## Bi₃AgS₆ [P1̄], +0.8% [010] uniaxial strain
r2SCAN results
volume: 24.8 Å³ per atom